Computed values

zirconium cobalt germanide (ZrCoGe) (Pnma) by PBEsol → density of states within about 0.4 eV of the Fermi level 0.722 states/eV per atom
Hf4Ni intermetallic (I4/mmm) by r²SCAN → density of states within about 0.4 eV of the Fermi level 0.959 states/eV per atom
ZrRhPdAg (Pmmm) by SCAN → density of states within about 0.4 eV of the Fermi level 0.278 states/eV per atom
titanium cobalt phosphide (TiCo2P2) (P-3m1) by r²SCAN (remark: doubtful: the average over energy may be far from the value at the Fermi level itself, and can even change the other way) → density of states within about 0.4 eV of the Fermi level 0.683 states/eV per atom
B1 vanadium carbide by rMS-RPBEl → density of states within about 0.4 eV of the Fermi level 0.549 states/eV per atom
Nb2CoIrNi8 intermetallic (Pmn2_1), 2/2 SL by r²SCAN → density of states within about 0.4 eV of the Fermi level 0.802 states/eV per atom, spin polarisation near the Fermi level -23.97 %, largest spin moment on one atom 1.827 μB
Zr2Ta2FeCo (P4212), 1 + 1 superlattice by AM05 → density of states within about 0.4 eV of the Fermi level 1.175 states/eV per atom
strontium calcium niobium oxide (SrCaNb2O6) (P4/mmm), 2/2 SL by TASK → density of states within about 0.4 eV of the Fermi level 0.241 states/eV per atom
barium iridium sulfide (BaIrS2) (Cmcm) by LDA → density of states within about 0.4 eV of the Fermi level 0.519 states/eV per atom
CaRhSiN (P4/nmm) by HISS → density of states within about 0.4 eV of the Fermi level 0.099 states/eV per atom
Fe2NiAl intermetallic (F-43m) by PBEsol → density of states within about 0.4 eV of the Fermi level 0.702 states/eV per atom, spin polarisation near the Fermi level -27.13 %, largest spin moment on one atom 2.542 μB, magnetocrystalline anisotropy (positive for an easy axis) 0.000 meV/atom, magnetocrystalline anisotropy per volume (positive for an easy axis) 0.000 MJ/m³, orbital moment of the most magnetic element 0.041 μB
RuWCo2 intermetallic (Pmm2), 1/1 SL by LDA → density of states within about 0.4 eV of the Fermi level 0.999 states/eV per atom, largest spin moment on one atom 0.000 μB